Simulation summary

When the reaction O-H* + SiH3(NSi2H6) → O-SiH3* + disilazane (first ligand exchange) on amorphous SiO2 with 4.1 OH per nm² (1.45 nm² cell) is calculated with r2SCAN+rVV10 (remark: one patch of a glass that a learned potential made), the lower-bound estimate of the transition structure's imaginary frequency is 184 cm-1.